Calculated properties

MoW2Si6(100) slab in Fmmm, no. 69, 4.5 Å film / WC / density of states within about 0.2 eV of the Fermi energy 0.575 states/eV per atom